DFT results

| Crystal | Space group | Case | Functional | Result |
|---|---|---|---|---|
| yttrium gallium nitride (Y₄Ga₂N) | I4/mmm, no. 139 | (001) surface plane, 7.4-Å-thick slab | DFT-r2SCAN | density of states within about 0.2 eV of the Fermi level 0.522 states/eV per atom |
| lead fluoride (PbF₃) | - | (001) slab, with a thickness of about 9 Å | HISS | ionization energy 9.55 eV |
| Co2AuCuN | P4/mmm | - | DFT-HSE06 | calculated band gap 0.00 eV |
| In₃GaAl₂P₃Sb₂As | R3, no. 146 | - | DFT-PBEsol | density of states within about 0.4 eV of the Fermi level 0.087 states/eV per atom; energy of mixing from In4Al2P3Sb2As and Ga4Al2P3Sb2As in the R3 structure 37.41 meV/atom |